Computed values

At the HSE06 on r2SCAN geometries level, a Ga atom (neighbours O at 1.82, 1.86, 1.87 and 1.94 Å; nearest metal Ga at 2.99 Å; 4.05 Å from the defect) at an O vacancy holding one H (charge 0; as H on metal; the missing O was bonded to 3 Ga; nearest metals Ga at 2.1 Å, Ga at 2.3 Å, Ga at 2.5 Å, Ga at 3.2 Å and In at 3.4 Å) in amorphous indium-gallium oxide (1:5 In:Ga) (remark: a learned potential made the glass; this form is never the stable one in HSE06) shows a local s spin magnetization inside the PAW sphere of 0.013 electrons, a np↑ − np↓ within the atomic PAW sphere of 0.020 electrons and a d-projected spin population within the atomic PAW sphere of 0.011 electrons.

According to HISS, a nearest-neighbor P_Si–P_Si pair in beta-Si3N4 (spin-polarized, total moment 0 μB at charge state 0 and 1 μB at charge state -1) (remark: it has rearranged away from the named sites; one charge is never the lowest (negative U); this method missed its lab check) has a (-1/0) level relative to the valence band maximum of 5.44 eV and a (-1/0) level's depth below the conduction band minimum of 1.19 eV.

According to r2SCAN+rVV10, a free-standing (101)-oriented film of polar orthorhombic HfO2 (Pmn21, 6 cation layers thick) (3.4 × 5.1 × 3.8 Å indexing cell, 1 H2O adsorbed per 26 Å² cell on both top and bottom faces, faces labelled by as-cut polarization) (remark: not checked against measurements; the film left that phase as it relaxed, and what it became depends on the search; sensitive to the arrangement of H) has a vacuum level offset ΔE_vac (positive polar face minus negative polar face) of -0.33 eV.

At the HSE level, I on S's site in 1T-HfS2 (P-3m1) shows a r_min(I–Hf), charge state q = +1 of 2.94 Å, a magnitude of the I displacement from its lattice site for defect charge +1 of 0.35 Å, a r_min(I–Hf), charge state q = 0 of 2.93 Å and a magnitude of the I displacement from its lattice site for defect charge 0 of 0.33 Å.

According to optB88-vdW//rev-vdW-DF2, MoH2Cp2 adsorbed on Mo(110) precovered with 11.4 O per nm² (in-plane cell area 1.75 nm²) (remark: the same calculation in rev-vdW-DF2 missed its lab check on clean surfaces; an adsorbate's ring lies on the surface, and has nearly left its metal; the layer has a lower arrangement that the search missed) has an Ead (negative = bound) of -2.22 eV.

At the PBEsol on HSE06 geometries level, a nearest-neighbor N_O–Si_Y pair in bixbyite Y2O3 (charge +3, spin 1/2, on the Y site with 6 O at a mean 2.28 Å, about C1 symmetry, nucleus: Y with 6 O at 2.18 to 2.47 Å, 3.37 Å from the atom with the most spin) shows an integrated spin magnetization in the atom's Voronoi volume of 0.009 electrons.

At the r2SCAN with a full core hole level, a random O atom in amorphous Ga2O3 (defects: none) (remark: such values missed their lab check; a learned potential made the glass) shows an O K-edge XAS onset energy averaged over the 5 sites coordinated by 4 Ga (at a cross section of 0.25 Mb, broadened by 1 eV, aligned to the experimental ZnO peak) of 532.86 eV, an E_centroid (O K-edge XAS, 528–548 eV, 1 eV broadening, calibrated to expt. ZnO peak, avg. of 64 sites) of 538.93 eV, an O K-edge absorption centroid (528–548 eV, 1 eV broadening, calibrated to the measured ZnO peak, minimum over 64 sites) of 538.25 eV, a normalized first moment of the O K-edge XAS over 528–548 eV (1 eV broadening, energy axis aligned to the experimental ZnO peak, highest of 64 sites) of 539.37 eV, an O K-edge centroid scatter (1σ, 64 sites) of 0.23 eV and a centre of gravity of the oxygen K-edge absorption spectrum over 528–548 eV, with 1 eV broadening and calibration to the measured peak of ZnO, averaged across the 3 sites with 2 Ga as bonded neighbours of 538.41 eV.

At the HSE level, an adatom of In on free-standing monolayer 1T-SnSe2 shows a ground-state charge for electron chemical potential at midgap of 1 e, a most positive stable charge state of 1 e and a lowest accessible stable charge state q of 0.00 e.